First-principles data

## V2WRh (110) surface (space group P4/mmm), slab thickness = 4.3 Å
DFT-r2SCAN results
computed energy band gap: 0.0 eV

## Pd2Cu7AlSn2 (space group Imm2)
DFT-r2SCAN results
computed energy band gap: 0.0 eV

## Sc2Pt2In (101) surface (space group P4/mbm), slab thickness = 12.1 Å
DFT-r2SCAN results
computed energy band gap: 0.0 eV

## Cs3F2Cl (10-10) surface (space group P-3m1), slab thickness = 15.2 Å
DFT-PBEsol results
computed energy band gap: 4.2 eV

## VMo3, (010) slab, approximately 9 Å thick, {110} in cubic notation, with titanium replacing the outermost vanadium
DFT-HSE06 results
computed energy band gap: 0.0 eV

## La3In2Ge, (10-10) film, about 9 Å thick (on the ordered crystal's own axes), with Ga for the outermost In
AM05 results
computed energy band gap: 0.0 eV

## LaAlO3 (space group C2/c)
PBEsol+D3 results
computed energy band gap: 4.5 eV
experimental value: LaAlO3 (perovskite): band gap 5.6 eV (d-state bandgap)

## Nb5Ru3 (space group P4/mmm), (110) surface, 6.7 Å film
DFT-HSE06 results
computed energy band gap: 0.0 eV

## Fe7Co2 (0001) surface (space group P-3m1), slab thickness = 7.3 Å
DFT-PBEsol results
computed energy band gap: 0.0 eV

## La2Pd6B (0001) surface (space group P-3m1), slab thickness = 10.6 Å
DFT-r2SCAN results
computed energy band gap: 0.0 eV

## Ga2Al3P3Sb2 (space group Imm2)
HSEsol results
computed energy band gap: 1.5 eV

## CsTl3K4S4 (space group Pm)
TASK results
computed energy band gap: 2.9 eV